{"compound": "hydroxylated α-Al2O3(0001) with 15.3 bridging OH/nm²", "system": "reaction O-H* + SiMe3(NEt2) → O-SiMe3* + HNEt2 (first ligand exchange), in-plane supercell area 1.37 nm²", "method": "HSE06-D3(BJ)//r²SCAN+rVV10", "remark": "not checked against measurements", "adsorption energy before reaction (negative if bound) [eV]": -0.90, "reaction energy (from the separated reactants to the separated products) [eV]": -0.68, "reaction energy (from the separated reactants to the separated products, at the best site found) [eV]": -0.75, "reaction energy (from the separated reactants to the adsorbed products, before desorption) [eV]": -1.20, "desorption energy of the gaseous product [eV]": 0.52}
{"compound": "amorphous SiO2 with 4.1 OH per nm²", "system": "etch step (*O)Si(OH)3 + HF(g) → *OH + SiF(OH)3(g) (HF breaking the last Si-O back bond; once the site has reacted with 2 H2O), at the Si that starts bonded to O at 1.61, O at 1.61, O at 1.63 and O at 1.65 Å, whose 1.63 Å bond breaks, 1.45 nm² cell", "method": "HSE06-D3(BJ)//r²SCAN+rVV10", "remark": "not checked against measurements; one patch of a glass that a learned potential made; one site of one small amorphous model; the surface is metastable, as it has a lower form", "adsorption energy before reaction (negative if bound) [eV]": -0.65, "reaction energy (from the separated reactants to the separated products) [eV]": 0.34, "reaction energy (from the separated reactants to the adsorbed products, before desorption) [eV]": -0.73, "desorption energy of the gaseous product [eV]": 1.07}
{"compound": "β-Si3N4(0001) passivated by 6.0 NH2 and 6.0 NH per nm²", "system": "etch step (*N)2(*NH)SiF + HF(g) → (*N)(*NH)SiF2 + *NH (HF breaking the Si-N back bond (to *N), with a neighbouring group of the surface as the proton's relay), 1.50 nm² slab cell", "method": "ωB97M-V//r²SCAN+rVV10 with a CCSD(T) cluster correction", "remark": "not checked against measurements", "adsorption energy before reaction (negative if bound) [eV]": -0.63, "reaction energy (from the separated reactants to the product) [eV]": 0.12}
{"compound": "clean Si(001)-(2×1) under +3.0% biaxial strain", "system": "reaction BH3(g) → BH2* + H* (dissociative adsorption) at the two atoms of one dimer (bare Si and bare Si), in-plane supercell area 2.51 nm²", "method": "rev-vdW-DF2//r²SCAN+rVV10", "remark": "not checked against measurements", "adsorption energy before reaction (negative if bound) [eV]": -2.03, "reaction energy (from the separated reactants to the product) [eV]": -1.99}
{"compound": "Ge(111), with one H on each top Ge atom", "system": "reaction Ge-H* + MoO2Cl2 → Ge-MoO2Cl* + HCl (ligand exchange on a hydrogen-ended surface), 1.25 nm² cell", "method": "rev-vdW-DF2//r²SCAN+rVV10", "remark": "not checked against measurements", "adsorption energy before reaction (negative if bound) [eV]": -0.28, "reaction energy (from the separated reactants to the separated products) [eV]": 0.42, "reaction energy (from the separated reactants to the adsorbed products, before desorption) [eV]": 0.40, "desorption energy of the gaseous product [eV]": 0.02}
{"compound": "hydroxylated monoclinic ZrO2(001) with 7.5×10¹⁴ cm⁻² bridging OH groups", "system": "reaction O-H* + Zr(NMe2)4 → O-Zr(NMe2)3* + HNMe2 (first ligand exchange), in-plane supercell area 1.07 nm²", "method": "RPBE//r²SCAN+rVV10", "remark": "not checked against measurements; crowded by its periodic images", "adsorption energy before reaction (negative if bound) [eV]": 1.60}
{"compound": "bare β-Ga2O3(010)", "system": "reaction MoO2Cl2 → MoO2Cl* + Cl* (dissociative adsorption), 1.37 nm² cell", "method": "RPBE//r²SCAN+rVV10", "remark": "not checked against measurements", "adsorption energy before reaction (negative if bound) [eV]": -1.24, "reaction energy (from the separated reactants to the product) [eV]": -1.89, "reaction energy (from the separated reactants to the product, at the best site found) [eV]": -2.58}
{"compound": "Si(001)-(2×1):H surface, apart from the reacting sites", "system": "reaction AsH2C(CH3)3(g) → AsHC(CH3)3* + H* (dissociative adsorption) at the two atoms of one dimer (bare Ge and bare Ge), in-plane supercell area 2.36 nm²", "method": "r²SCAN+rVV10", "remark": "not checked against measurements", "adsorption energy before reaction (negative if bound) [eV]": -1.24, "reaction energy (from the separated reactants to the product) [eV]": -2.15}
{"compound": "clean AlAs (110) facet", "system": "reaction Mg(C5H5)2(g) → MgC5H5* + C5H5* (dissociative adsorption; MgC5H5 goes to the As atom and C5H5 to the Al atom) at two bonded surface atoms (bare Al and bare As), in-plane supercell area 1.36 nm²", "method": "RPBE//r²SCAN+rVV10", "remark": "not checked against measurements", "adsorption energy before reaction (negative if bound) [eV]": 0.09, "reaction energy (from the separated reactants to the product, at the best site found) [eV]": 0.38}
{"compound": "bare HfO2(-111) in the monoclinic phase", "system": "reaction Hf(NMe2)4 → Hf(NMe2)3* + NMe2* (dissociative adsorption), in-plane supercell area 1.31 nm²", "method": "rev-vdW-DF2//r²SCAN+rVV10", "remark": "not checked against measurements", "adsorption energy before reaction (negative if bound) [eV]": -3.16, "reaction energy (from the separated reactants to the product, at the best site found) [eV]": -3.45}
{"compound": "bare Cu(111)", "system": "reaction Ti(NMe2)4 → Ti(NMe2)3* + NMe2* (dissociative adsorption), 0.88 nm² cell", "method": "r²SCAN+rVV10", "remark": "not checked against measurements", "adsorption energy before reaction (negative if bound) [eV]": -1.53, "reaction energy (from the separated reactants to the product) [eV]": -1.19, "reaction energy (from the separated reactants to the product, at the best site found) [eV]": -1.33}
{"compound": "LaF3(0001)", "system": "ligand transfer F* + Hhfac → hfac* + HF, which hands hfac to a top La atom (originally bonded to 9 F), 1.33 nm² cell", "method": "HSE06-D3(BJ)//r²SCAN+rVV10", "remark": "not checked against measurements", "adsorption energy before reaction (negative if bound) [eV]": -1.07, "reaction energy (from the separated reactants to the separated products) [eV]": -0.39, "reaction energy (from the separated reactants to the adsorbed products, before desorption) [eV]": -0.31}
{"compound": "Mo(110), with half a layer of O in threefold hollows (2×1)", "system": "etch step HBr(g) → Br (on 3 Mo) + H (on 1 O) (HBr splitting its H-Br bond, starting over Mo and O), 1.12 nm² slab cell", "method": "r²SCAN+rVV10", "remark": "not checked against measurements", "adsorption energy before reaction (negative if bound) [eV]": -0.48, "reaction energy (from the separated reactants to the product) [eV]": -1.68}
{"compound": "hydroxylated bixbyite In2O3(111), with 3.4 bridging OH per nm²", "system": "etch step HF(g) → F (on 1 In) + H (on 1 O) (HF splitting its H-F bond, starting over In and O), 1.78 nm² cell", "method": "rev-vdW-DF2//r²SCAN+rVV10", "remark": "not checked against measurements", "adsorption energy before reaction (negative if bound) [eV]": -0.95, "reaction energy (from the separated reactants to the product) [eV]": -1.29}
{"compound": "Si(001)-(2×1):H with one Sb atom in the nearest like top-layer position not directly bonded to the reaction site, which is itself not part of the H coverage", "system": "reaction SiHCl3(g) → SiHCl2* + Cl* (dissociative adsorption) at the two atoms of one dimer (bare Si and bare Si), Sb without H, 2.36 nm² supercell", "method": "rev-vdW-DF2//r²SCAN+rVV10", "remark": "not checked against measurements", "adsorption energy before reaction (negative if bound) [eV]": -0.40, "reaction energy (from the separated reactants to the product) [eV]": -2.29}
{"compound": "otherwise H-covered 4H-SiC(000-1)", "system": "reaction H(g) + CH3* → CH2* + H2(g) (abstraction by a radical) at a surface C atom, a neighbouring C bears H, 0.98 nm² cell", "method": "rev-vdW-DF2//r²SCAN+rVV10", "remark": "not checked against measurements", "adsorption energy before reaction (negative if bound) [eV]": -0.10, "reaction energy (from the separated reactants to the separated products) [eV]": -0.48, "reaction energy (from the separated reactants to the adsorbed products, before desorption) [eV]": -0.54, "desorption energy of the gaseous product [eV]": 0.06}
{"compound": "bare anatase TiO2(001)", "system": "etch step CH3Cl(g) → CH3 (on 1 O) + Cl (on 1 Ti) (CH3Cl breaking its C-Cl bond), 1.28 nm² cell", "method": "rev-vdW-DF2//r²SCAN+rVV10", "remark": "not checked against measurements", "adsorption energy before reaction (negative if bound) [eV]": -0.51, "reaction energy (from the separated reactants to the product) [eV]": -1.27}
{"compound": "H-passivated AlN(0001) (2×2) surface with N adatoms", "system": "reaction AlCl3(g) + H* → AlCl2* + HCl(g) (exchange with a surface group; the molecule's Cl atom bonds to the surface group's H atom, and the rest of the molecule stays on the surface) at a surface N adatom, in-plane supercell area 1.00 nm²", "method": "rev-vdW-DF2//r²SCAN+rVV10", "remark": "not checked against measurements", "adsorption energy before reaction (negative if bound) [eV]": -1.78, "reaction energy (from the separated reactants to the separated products) [eV]": 0.11}
{"compound": "clean mixed-dimer InP(001)-(2×4) surface", "system": "reaction Al(CH3)3(g) → Al(CH3)2* + CH3* (dissociative adsorption; Al(CH3)2 goes to the P atom and CH3 to the In atom) at the two atoms of one dimer (bare In and bare P), in-plane supercell area 2.77 nm²", "method": "rev-vdW-DF2//r²SCAN+rVV10", "remark": "not checked against measurements", "adsorption energy before reaction (negative if bound) [eV]": -0.89, "reaction energy (from the separated reactants to the product) [eV]": -0.88}
{"compound": "bare wz-ZnO(10-10)", "system": "ligand transfer O* + COCl2 → O-COCl* + Cl*, which hands Cl to a top Zn atom (originally bonded to 3 O), 1.34 nm² slab cell", "method": "rev-vdW-DF2//r²SCAN+rVV10", "remark": "not checked against measurements", "adsorption energy before reaction (negative if bound) [eV]": -0.64, "reaction energy (from the separated reactants to the product) [eV]": -2.72}
{"compound": "bare Ir(111) surface", "system": "reaction MoO2Cl2 → MoOCl2* + O* (dissociative adsorption), in-plane supercell area 1.02 nm²", "method": "rev-vdW-DF2//r²SCAN+rVV10", "remark": "not checked against measurements", "adsorption energy before reaction (negative if bound) [eV]": -1.01, "reaction energy (from the separated reactants to the product) [eV]": -1.03, "reaction energy (from the separated reactants to the product, at the best site found) [eV]": -1.09}
{"compound": "GaF3(01-12) slab at its fivefold-coordinated site", "system": "ligand transfer F* + TiCl4 → Cl* + TiFCl3, which hands Cl to a top Ga atom (originally bonded to 5 F), 2.01 nm² slab cell", "method": "RPBE//r²SCAN+rVV10", "remark": "not checked against measurements", "adsorption energy before reaction (negative if bound) [eV]": 0.22, "reaction energy (from the separated reactants to the adsorbed products, before desorption) [eV]": 0.41}